Simulation summary

crystal; case; functional; remark; 0 K thermochemical threshold energy [eV]
gas-phase ion-pair process e⁻ + WF5(OH) → WF5⁺ + OH⁻ + e⁻; -; ωB97M-V//ωB97X-D3(BJ); not checked against measurements; 11.47
gas-phase ion-pair formation e⁻ + Hf(MeCp)(NMe2)3 → Hf(MeCp)(NMe2)2⁺ + NMe2⁻ + e⁻; -; B2GP-PLYP-D3(BJ)//ωB97X-D3(BJ); not checked against measurements; 8.63
gas-phase dissociative ionization e⁻ + Ru(CNMe) → Ru + CNMe⁺ + 2 e⁻; CNMe: methyl isocyanide; PBE0-D3(BJ)//ωB97X-D3(BJ); "not checked against measurements; an atom's spin-orbit lowering may be too small"; 13.12
e + HfCl3(OSiH3) → Cl + HfCl2(OSiH3)+ + 2e (dissociative ionization, gas phase); -; PBE0-D3(BJ)//ωB97X-D3(BJ); not checked against measurements; 12.48
the gas-phase dissociative ionization e⁻ + Sb(OH)3 → Sb(OH)2⁺ + OH + 2 e⁻; -; PBE0-D3(BJ)//ωB97X-D3(BJ); not checked against measurements; 11.15
the gas-phase ion-pair formation e⁻ + SeCl4 → SeCl3⁺ + Cl⁻ + e⁻; -; CCSD(T)//ωB97X-D3(BJ); not checked against measurements; 6.34
gas-phase dissociative electron attachment e⁻ + EtNH2 → NHEt + H⁻; parent molecule: ethylamine; CCSD(T)//ωB97X-D3(BJ); not checked against measurements; 3.48
F⁻ production by DEA to gas-phase WF6 with WF5 as the neutral fragment; -; B2GP-PLYP-D3(BJ)//ωB97X-D3(BJ); not checked against measurements; 1.71
the gas-phase dissociative electron attachment e⁻ + MePO3H2 → CH3PO2OH⁻ + H; parent molecule: methylphosphonic acid; r2SCAN-D4//ωB97X-D3(BJ); not checked against measurements; 0.84
polar dissociation of an isolated AsH3 molecule to AsH2⁺ and H⁻ by electron impact; -; PBE0-D3(BJ)//ωB97X-D3(BJ); not checked against measurements; 11.94
gas-phase ion-pair formation e⁻ + SiMe3(nBu) → SiMe2(nBu)⁺ + CH3⁻ + e⁻; -; B2GP-PLYP-D3(BJ)//ωB97X-D3(BJ); not checked against measurements; 9.65
the gas-phase ion-pair formation e⁻ + CaCl → Ca⁺ + Cl⁻ + e⁻; -; ωB97M-V//ωB97X-D3(BJ); not checked against measurements; 6.62